Calculated properties

| compound | space group | method | result |
|---|---|---|---|
| AgCoO2 | P63/mmc | r²SCAN+U | Ag 4d orbital occupancy per atom 9.7; Ag 4d-band center vs. VBM (occupied states) -3.46 eV; Co 3d orbital occupancy per atom 7.2; Co 3d-band center vs. VBM (occupied states) -2.20 eV; O 2p orbital occupancy per atom 5.0; O 2p-band center vs. VBM (occupied states) -3.89 eV |
| La(SeO4)F | C2/m | r²SCAN | La 5d orbital occupancy per atom 1.0; La 5d-band center vs. VBM (occupied states) -2.82 eV; La 4f orbital occupancy per atom 0.2; La 4f-band center vs. VBM (occupied states) -1.74 eV; Se 4p orbital occupancy per atom 1.4; Se 4p-band center vs. VBM (occupied states) -5.10 eV |
| BiSc6S3 (bismuth scandium sulfide) | P21/m | r²SCAN | S 3p orbital occupancy per atom 4.7; centroid of the occupied S 3p PDOS (EF = 0) -5.59 eV |
| V2CrNiIr2Al2 | P-4m2 | r²SCAN | V 3d orbital occupancy per atom 3.8; centroid of the occupied V 3d PDOS (EF = 0) -2.69 eV; Cr 3d orbital occupancy per atom 5.3; centroid of the occupied Cr 3d PDOS (EF = 0) -2.11 eV; Ni 3d orbital occupancy per atom 8.8; centroid of the occupied Ni 3d PDOS (EF = 0) -2.54 eV |
| Sc3GaO (scandium gallium oxide) | P63/mmc | r²SCAN | Sc 3d orbital occupancy per atom 1.8; centroid of the occupied Sc 3d PDOS (EF = 0) -2.22 eV; Ga 4s orbital occupancy per atom 1.2; centroid of the occupied Ga 4s PDOS (EF = 0) -6.68 eV; Ga 4p orbital occupancy per atom 2.9; centroid of the occupied Ga 4p PDOS (EF = 0) -2.21 eV |
| RbAgReBr6 | P-31c | r²SCAN+rVV10 | Rb 4p orbital occupancy per atom 6.0; Rb 4p-band center vs. VBM (occupied states) -10.09 eV; Ag 4d orbital occupancy per atom 9.9; Ag 4d-band center vs. VBM (occupied states) -1.94 eV; Re 5d orbital occupancy per atom 5.1; Re 5d-band center vs. VBM (occupied states) -2.96 eV |
| C12H40As2Mn3N8S8 | P-1 | r²SCAN+rVV10 | S 3p orbital occupancy per atom 4.7; S 3p-band center vs. VBM (occupied states) -2.83 eV |
| AgCu2GaTe4 (silver copper gallium telluride) | I-42m | r²SCAN+rVV10 | Ga 4p orbital occupancy per atom 1.9; Te 5s orbital occupancy per atom 1.8; centroid of the occupied Te 5s PDOS (EF = 0) -11.34 eV; Te 5p orbital occupancy per atom 4.5; centroid of the occupied Te 5p PDOS (EF = 0) -2.79 eV |